DFT results

Compound & Symmetry & System & Method & Remark & Result \\
\hline
gas-phase DEA channel GeCl3(NiPr2) + e⁻ → GeCl3⁻ + NiPr2 & - & - & ωB97M-V//ωB97X-D3(BJ) & not checked against measurements & 0 K thermochemical threshold energy -0.84 eV \\
CuAu-I ordered InGaAs2 & P-4m2 & interstitial H next to interstitial H, In and Ga in alternate (001) planes (the real alloy is mostly random), charge 0, atom: As with 2 Ga at 2.46 to 2.51 Å and 2 In at 2.65 Å, 2.6 Å from the defect & HSE06 ΔSCF on r2SCAN geometries & such values missed their lab check; one k-point can split like atoms by about 0.3 eV & ΔBE(As 3d) vs. defect-free bulk -0.03 eV \\
bare RuAl(110) & - & surface Ru atom (bonded to H, 6 Al and 4 Ru, and to S of the adsorbate; 0.2 Å above the adsorbate-free surface's top heavy atom) beside reacted BuSH (split into C4H9S (on Ru) and H (on Ru)), coverage 1.00 per nm² & RPBE ΔSCF on r2SCAN+rVV10 geometries & its lab check passed, but had no case like this; other products may be lower & ΔBE(Ru 3d5/2) vs. the substrate peak 0.40 eV \\
a-InGaZnO4 & - & Zn atom (with a share of the trapped electrons; neighbours O at 2.10, 2.12, 2.15 and 2.20 Å; nearest metal In at 2.86 Å; 2.15 Å from the defect) at an O vacancy holding one H (charge -1; as H on metal; the missing O was bonded to 1 In, 1 Ga and 1 Zn; nearest metals In at 1.9 Å, Ga at 2.1 Å, Zn at 2.1 Å, Ga at 2.8 Å and Ga at 3.2 Å) & r2SCAN ΔSCF & not checked against measurements; a learned potential made the glass; it may ionize in a larger cell; metals trap two of the electrons, and in HSE06 such forms are almost never as stable as charge +1; without the cell's charged background, about 0.2 eV higher per unit of positive charge & Zn 2p chemical shift in binding energy, referenced to the average of all Zn sites in the defect-free film -0.27 eV \\
surface step W(CH3)* + H* → W* + CH4* on the W(110) surface & - & - & r2SCAN+rVV10//rev-vdW-DF2 & this method puts whole depositions too far uphill & reaction energy E_rxn, non-interacting separate adsorbates 0.73 eV \\
P21/c Hf0.5Zr0.5O2 co-doped with 12.5% Al and 6.25% Ti on the cation sublattice, charge-compensated by vacancies on 3.12% of O sites & - & unstressed, disorder represented by a single Hf13Zr13Al4Ti2O62 quasirandom cell & r2SCAN & not checked against measurements; a more distorted form of the stress-free polar phase is lower & total energy relative to the ferroelectric orthorhombic phase (Pca21) -64.0 meV per formula unit \\
tantalum mononitride & P-6m2 & WC-type crystal, [10-11] tensile test, cell otherwise free to relax & r2SCAN & - & true stress σ at a tensile strain of 1% 5.71 GPa; true stress σ at a tensile strain of 2.5% 13.7 GPa; true stress σ at a tensile strain of 5% 25.1 GPa; true stress σ at a tensile strain of 7.5% 33.2 GPa; true stress σ at a tensile strain of 10% 38.0 GPa; true stress σ at a tensile strain of 11.7% 38.8 GPa \\
a free-standing (001) film of 6 cation layers cut from antipolar orthorhombic (Pbca) Hf0.5Zr0.5O2 & - & indexed on a 10.0 × 5.2 × 5.1 Å cell, Hf and Zr in alternate planes, at -3% biaxial strain, bare & PBEsol on r2SCAN+rVV10 geometries & not checked against measurements & surface energy (mean of both faces, relative to the equally strained crystal) 1.8 J m⁻²; energy relative to the unstrained bulk monoclinic (P21/c) phase 579.4 meV per cation; energy of the corresponding bulk at the same strain with respect to unstrained monoclinic (P21/c) bulk 126.8 meV per cation; magnitude of the vacuum-level step across the film 0.00 eV \\
loss of one H atom from adsorbed CH2NH2 to the surface, forming CH2NH* and H*, on Si-terminated Mo3Si(110) & - & - & r2SCAN+rVV10//rev-vdW-DF2 & the same calculation in rev-vdW-DF2 missed its lab check & activation energy from the adsorbed reactant 1.39 eV \\
Ga-doped 4H-SiC (P6₃mc, 1.0×10²¹ cm⁻³, 2.08% of C sites substituted) & - & periodic neutral impurity centers of 3m symmetry, hexagonal site with a first shell of 4 Si, pristine r2SCAN lattice vectors, non-SOC calculation & LAK on r2SCAN geometries & not checked against measurements; another form is close in energy, and other methods may prefer it; the valence band edge is ill-defined & theoretical mean energy of the second-lowest minority-spin Ga p level in the gap (above the valence band edge) 1.18 eV; theoretical bottom of the second-lowest minority-spin Ga p level in the gap (above the valence band edge) 1.10 eV; theoretical top of the second-lowest minority-spin Ga p level in the gap (above the valence band edge) 1.26 eV; filling of the second-lowest minority-spin Ga p level in the gap 50 %; share on Ga of the second-lowest minority-spin Ga p level in the gap 31 % \\
bare Mo(110) & - & C atom (bonded to 3 C, and to Mo of the surface) of intact adsorbed benzaldehyde, coverage 0.89 per nm² & PBEsol ΔSCF on r2SCAN+rVV10 geometries & not checked against measurements & core-level C 1s binding-energy shift (relative to C bonded to 3 C in gaseous benzaldehyde, after adding the adsorbate-free surface's work function) -1.46 eV \\
a-SiO2 with a surface OH coverage of 4.1 per nm² & - & reaction O-H* + MoO2Cl2 → O-MoO2Cl* + HCl at a full inhibitor layer of ethanol (bound by EtOH + OH* → C2H5O* + H2O; 3.4 per nm²), less one molecule per cell,, at a gas pressure of 10 Pa, in a 1.45 nm² simulation cell & transition-state theory on ωB97M-V//r2SCAN+rVV10 & not checked against measurements; one patch of a glass that a learned potential made; the slab has a lower form; with estimated vibrations & log10(net TOF / s⁻¹) at 250 °C, without competing reactions -0.2; log10(net TOF / s⁻¹) at 400 °C, without competing reactions -0.2; log10(net TOF / s⁻¹) at 550 °C, without competing reactions -0.2 \\
amorphous In-Zn oxide (In:Zn = 1:3) & - & Zn atom (bonded to 4 O; to 5 O without the defect; 2.70 Å from the defect) at an O vacancy holding two H (charge +2; as one H on metal and a hydroxyl; the missing O was bonded to 1 In and 3 Zn; nearest metals Zn at 1.9 Å, Zn at 1.9 Å, In at 2.4 Å, Zn at 2.5 Å and Zn at 3.0 Å) & HSE06 on r2SCAN geometries & such values missed their lab check; a learned potential made the glass & QCC C_Q for Zn-67 20.8 MHz \\
Ga-doped polar orthorhombic Hf0.5Zr0.5O2 (Pca2₁) with Ga on 6.25% of cation sites and charge-compensating vacancies on 1.56% of O sites & - & (001) epitaxial film, biaxial strain of -3%, alloy modelled by one Hf15Zr15Ga2O63 SQS, spatially uniform switching by oxygen transit through the metal planes, via Pbcm & r2SCAN+rVV10 & not checked against measurements & polarization switching barrier 100.9 meV per formula unit; energy of the switched state referenced to the as-built state, dopants staying on the same sites 10.1 meV per formula unit; Ps along c (ΔP/2) 69.1 μC/cm2 \\
wurtzite ZnO & P63mc & S on O's site next to interstitial H, charge +1, Cs symmetry, local vibrational mode: the highest of 4 found about its light atoms, mainly a stretch of O-H & r2SCAN & further local modes may be missing & harmonic vibrational wavenumber 3477 cm⁻¹; harmonic wavenumber with deuterium substituted for the hydrogen atom of the defect 2530 cm⁻¹; harmonic wavenumber after ¹⁶O → ¹⁸O isotopic substitution of one oxygen atom 0.98 Å from the defect's hydrogen 3466 cm⁻¹ \\
zirconium mononitride & Fm-3m & pure shear stress on the (111) plane in the [11-2] direction & r2SCAN & past the first instability in r2SCAN & Cauchy shear stress at 49% shear strain 40.4 GPa; Cauchy shear stress at 52.5% shear strain 39.1 GPa \\
surface reaction SiH3* → SiH2* + H* on the Si-terminated MnP-type RhSi(011) surface (axes b < a < c) & - & - & RPBE//rev-vdW-DF2 & not checked against measurements & reaction energy E_rxn, non-interacting separate adsorbates -0.10 eV \\
amorphous In-Ga-Zn oxide (In:Ga:Zn = 2:1:1) & - & O atom (bonded to 2 In and 2 Zn; 3.12 Å from the defect) at interstitial H (charge -1; as H on metal; nearest metals In at 1.8 Å, In at 2.3 Å, Zn at 2.4 Å, Zn at 3.0 Å and Zn at 3.1 Å) & r2SCAN & such values missed their lab check; a learned potential made the glass; usually not the lowest form at this charge & ¹⁷O QCC (C_Q) -3.33 MHz; EFG tensor asymmetry 0.65 \\
trigonal Te & P3121 & interstitial Al & HSE06 & an unsure finite-size correction; a lower state may be missing; spin-orbit coupling matters here, and is left out; this method missed its lab check & donor level (0/+) above Ev 0.45 eV; donor level (0/+) below Ec 0.27 eV \\
Ru & P63/mmc & Co on Ru's site at the coherent twin boundary on (10-12) & r2SCAN & - & Bader charge of Co at the tighter fault-plane site 0.17 e; distance from Co to its nearest atom, on the tighter site in the fault plane 2.493 Å; Q_Bader(Co), far from the fault 0.20 e; shortest bond length of Co in the bulk-like region away from the fault 2.621 Å; ΔV_rel at a site remote from the fault plane -2.3 Å^3 \\
silicon & - & C at an interstitial site, charge 0, atom: Si with 4 Si at 2.33 to 2.36 Å, 3.3 Å from the defect & PBEsol ΔSCF on r2SCAN geometries & such values missed their lab check; one k-point can split like atoms by about 0.3 eV; the frozen core may make Si's shifts 10 to 20% too large & ΔBE(Si 2p) vs. defect-free bulk -0.21 eV \\
rutile MgF2 & P42/mnm & interstitial Si & DD-RSH-CAM & a lower state may be missing; a charge may not be stable; the host's gap may be too wide; this method missed its lab check & double donor level (+/2+) above Ev 10.15 eV; double donor level (+/2+) below Ec 4.06 eV; donor level (0/+) above Ev 10.34 eV; donor level (0/+) below Ec 3.87 eV \\
S adsorbed on clean NiAl(110), coverage 17.3 nm⁻² & - & reaction S(g) → S(surface), 0.92 nm^2 surface supercell & r2SCAN+rVV10 & this method missed its lab check; a rebuilt layer, which a real surface needn't reach; r2SCAN+rVV10's magnetism here may be an artefact & coverage-averaged reaction energy, 0 → this coverage -4.40 eV \\
BaCu2Ga & R-3m & structure optimized with r2SCAN & LAK & - & ballistic-limit conductance per cross-sectional area, current crossing the (0001) plane 0.184 ×10¹⁵ S/m²; ballistic-limit conductance per cross-sectional area, current crossing the (10-10) plane 0.624 ×10¹⁵ S/m²; ballistic-limit conductance per cross-sectional area, current crossing the (11-20) plane 0.605 ×10¹⁵ S/m²; ballistic-limit conductance per cross-sectional area, current crossing the (10-11) plane 0.614 ×10¹⁵ S/m² \\